First-principles data

According to r2SCAN+rVV10, the (31-1) surface of AlSbB2O6 [C2/c] has a surface energy of 0.63 J/m².
According to r²SCAN, YMg2Zr5CN7 [I4mm] has a contrast of the reflectance between polarisations at 555 nm of 7 points.
At the r2SCAN's bands fitted to HSE06's (with spin-orbit coupling) level, CsInAs4 [C2, No. 5] (temperature: 600, bands: hse06, carriers: electrons, doping: 19) shows a band gap of the bands used, in HSE06 with spin-orbit coupling of 1.69 eV.
According to r2SCAN+U, La7Mo7O30 [R-3, No. 148] has a computed least direct gap of 1.12 eV and a computed band gap with spin-orbit coupling of 1.07 eV.
According to Boltzmann equation in PET-MAD, on a structure that the potential relaxed and DFT didn't, ordered Hg0.5Cd0.25Zn0.25Te [I-42m, No. 121] (temperature: 300) has a share of the lattice thermal conductivity that is tunnelling between modes at 300 K by the Boltzmann equation in a learned potential of 5.26 %, a share of the heat-carrying phonons' scattering that is by four-phonon collisions at 300 K by the Boltzmann equation in a learned potential of 28.0 %, a free path beyond which half of the heat is carried at 300 K by the Boltzmann equation in a learned potential of 54.8 nm, a lattice thermal conductivity along a at 300 K by the Boltzmann equation in a learned potential of 1.50 W/(m K), a lattice thermal conductivity along b at 300 K by the Boltzmann equation in a learned potential of 1.50 W/(m K) and a lattice thermal conductivity along c at 300 K by the Boltzmann equation in a learned potential of 1.18 W/(m K).
According to r2SCAN+rVV10, InGa2N3 [Cmc2_1, No. 36] has a formation energy of -0.52 eV per atom.
At the r²SCAN level, SrGa2Al3TaO11 [P6_3mc, No. 186] shows a density of 5.87 g/cm³ and a cohesive energy of 6.15 eV/atom.
At the r²SCAN level, the (131) surface of YZnGa2 [Cmcm] shows a work function of 4.07 eV.
According to r²SCAN, Mn3N [P6322] has a computed band gap of 0.00 eV.
At the r²SCAN level, a (100) slab of MoB2O6 [C2, No. 5] shows an ionization potential of 8.60 eV.
At the GGA-PBEsol level, Nb2Si3Sb [P4mm, No. 99] shows a density of 6.54 g/cm³, an energy above competing phases of 73 meV/atom and a states at Fermi level of 0.25 per eV per atom.
At the r2SCAN+rVV10 level, Na2InAlSn4 [P21] shows a computed band gap of 0.52 eV.
According to Boltzmann equation in r2SCAN, with Ca's mass set to 87.6, ordered Sr0.5Ca0.5CoN [P4/mmm, No. 123] (temperature: 300, mass of: Ca, mass: 87.6) (remark: without scattering by spins) has a lattice thermal conductivity along b at 300 K by the Boltzmann equation in r2SCAN, with one element's mass changed of 9.66 W/(m K) and a lattice thermal conductivity along c at 300 K by the Boltzmann equation in r2SCAN, with one element's mass changed of 59.97 W/(m K).
According to a calculation of effective masses (r2SCAN on HSE06's structure, without spin-orbit coupling), Mg2InPN4 [Pmn21] has a density-of-states mass of the electrons of 0.31 mₑ, a density-of-states mass of the holes of 4.07 mₑ, a mean hole mass of 2.00 mₑ, an electrons' least distance to the next band, among the states near their edge of 1.41 eV, an electron mass in the lightest direction of 0.23 mₑ and an electron mass in the heaviest direction of 0.37 mₑ.
According to r²SCAN, a (211) slab of Ir3Ge7 [Im-3m, No. 229] has a surface energy of 0.94 J/m².
According to r2SCAN+U, Cs2Li3VO4 [Ibam, No. 72] has a formation energy of -1.98 eV per atom.